According to PBEsol, CsIn2NbTe4 (I-42m) has a volume of 36.8 Å³ per atom.

According to PET-OMat-S (machine-learned potential), Mo3N2 (R-3c) (remark: without LO-TO splitting) has a highest zone-center phonon of 575 cm⁻¹.